Simulation summary

When the reaction RuCp2* → Ru(Cp)* + (Cp)* on Ru(10-15) precovered with 8.9 CO per nm² (lateral cell area: 1.69 nm²) is calculated with harmonic transition-state theory on rev-vdW-DF2 (remark: this method missed its lab check on clean surfaces' barriers; an adsorbate's ring lies on the surface, and has nearly left its metal; the saddle has no imaginary mode on a rigid slab; may be too fast, as any rise to the separated fragments isn't counted), the log10 of the rate constant of the forward reaction in s⁻¹ at 200 °C is 0.2, the log10 of the rate constant of the forward reaction in s⁻¹ at 300 °C is 2.3 and the log10 of the rate constant of the forward reaction in s⁻¹ at 400 °C is 3.8.
When CH<sub>2</sub>CH(CH)O* + O* → CHCH(CH)O* + OH* on Rh(100) is calculated with harmonic transition-state theory on r2SCAN+rVV10//rev-vdW-DF2 (remark: the same calculation in rev-vdW-DF2 missed its lab check on barriers), the 200 °C forward rate constant per site at unit coverages, log10(k/s⁻¹) is 0.6, the 300 °C forward rate constant per site at unit coverages, log10(k/s⁻¹) is 2.7, the 400 °C forward rate constant per site at unit coverages, log10(k/s⁻¹) is 4.2 and the log10 of the reverse rate constant in s⁻¹ at 300 °C, per site at unit coverages is 3.2.